First-principles data

At the r2SCAN with HSE06 band edges level, B on Al's site in zinc-blende AlP (F-43m) shows an only stable charge of 0.00 e.
According to HSE06, interstitial Pd in α-GeTe (R3m) (remark: a lower state may be missing; a further charge may be stable; this method missed its lab check) has an only stable charge of 0.00 e.
According to HSE06, Bi substituting for As in indium(III) arsenide (remark: this method missed its lab check) has an only stable charge of 0.00 e.
According to HSE06, an interstitial Na atom in GeAsSe (Pnna) (remark: the carriers may be the host's own; a lower state may be missing; a further charge may be stable; this method missed its lab check) has an only stable charge of 1 e.
At the DD-RSH-CAM level, interstitial Pd in zinc-blende GeSi (F-43m) (remark: a lower state may be missing; a further charge may be stable; this method missed its lab check) shows an only stable charge of 0.00 e.
According to DD-RSH-CAM, P substituting for As in aluminum arsenide has an only stable charge of 0.00 e.
According to r2SCAN with HSE06 band edges, In substituting for Sc in ScAl₇N₈ (Cm) (an ordered alloy) has an only stable charge of 0.00 e.
At the r2SCAN+rVV10 with HSE06 band edges level, In on Sb's site in orthorhombic Sb2Se3 (Pnma) (on the 4c site with 5 Se neighbours at a mean 2.84 Å) (remark: a further charge may be stable) shows an only stable charge of 0.00 e.
According to HSE06, In substituting for Ga in gallium(III) nitride has an only stable charge of 0.00 e.
At the r2SCAN+rVV10 with HSE06 band edges level, S substituting for Te in zinc telluride shows an only stable charge of 0.00 e.
At the r2SCAN with HSE06 band edges level, interstitial Ar in Cu2O (Pn-3m) (remark: a lower state may be missing; a further charge may be stable) shows an only stable charge of 0.00 e.
At the HSE06 level, Co substituting for Cd in wurtzite cadmium sulphide (P6₃mc) (remark: this method missed its lab check) shows an only stable charge of 0.00 e.
According to DD-RSH-CAM, Ge substituting for Si in β-molybdenum disilicide (P6₂22) (remark: this method missed its lab check) has an only stable charge of 0.00 e.
According to r2SCAN+rVV10 with HSE06 band edges, O substituting for Te in tellurantimony (antimony(III) telluride) (on the 6c site with 3 Sb neighbours at a mean 3.00 Å) (remark: a lower state may be missing; this method missed its lab check) has an only stable charge of 0.00 e.
At the r2SCAN with HSE06 band edges level, Al substituting for Ga in gallium(III) arsenide shows an only stable charge of 0.00 e.
According to DD-RSH-CAM, Er substituting for Al in GaAl₃P₄ (P4̄3m) (an ordered alloy) has an only stable charge of 0.00 e.
At the DD-RSH-CAM level, As substituting for Bi in α-bismuth(III) telluride (remark: this method missed its lab check) shows an only stable charge of 0.00 e.
According to DD-RSH-CAM, Al substituting for In in indium(III) phosphide has an only stable charge of 0.00 e.
At the r2SCAN with HSE06 band edges level, Al on Ba's site in rhombohedral BaTiO3 (R3m) (remark: a further charge may be stable; this method missed its lab check) shows an only stable charge of 1 e.
According to DD-RSH-CAM, an interstitial Na atom in α-silicon nitride (P31c) (remark: the carriers may be the host's own; a lower state may be missing; a further charge may be stable; this method missed its lab check) has an only stable charge of 1 e.
At the HSE06 level, an interstitial O atom in In₄AsP₃ (P4̄3m) (an ordered alloy) (remark: a lower state may be missing; this method missed its lab check) shows an only stable charge of 0.00 e.
According to r2SCAN with HSE06 band edges, an interstitial Na atom in ferroelectric LN (remark: a lower state may be missing; the guest may have taken a host atom's site; a further charge may be stable) has an only stable charge of 1 e.
At the r2SCAN with HSE06 band edges level, an interstitial Pt atom in silicon (remark: a lower state may be missing; a further charge may be stable) shows an only stable charge of 0.00 e.
According to r2SCAN with HSE06 band edges, an interstitial O atom in boron carbide (Cm) (remark: a lower state may be missing; a further charge may be stable) has an only stable charge of 0.00 e.